First-principles data

We ran transition-state theory on HSE06-D3(BJ)//r²SCAN+rVV10 on the reaction C5H13O3Si* + H2 → C5H14O3Si + H* at a full inhibitor layer of trimethoxy(propyl)silane (bound by Si(nPr)(OMe)3 + H* → SiC5H13O2* + CH4O; 2.5 per nm²) on amorphous HfO₂ with 6.7 OH per 100 Å² of surface (cell footprint 1.19 nm², gas pressure set to 10 Pa) (remark: r2SCAN+rVV10 missed its lab check on layers' densities and losses; a higher saddle may lie on the way; an approximate top, which may be no true saddle; an unconfirmed saddle; one patch of a glass that a learned potential made; the reference surface relaxed to a lower form; the saddle may be that of another motion; with estimated vibrations) and found that its Arrhenius activation energy of the reaction from the adsorbed state (250 °C) is 1.61 eV, its log10 of the rate constant of the reaction from the adsorbed state in s⁻¹ (250 °C) is -5.9, its log10 of the reverse rate constant in s⁻¹ (250 °C) is 12.5 and its log10 of the reaction probability per collision (250 °C) is -19.0.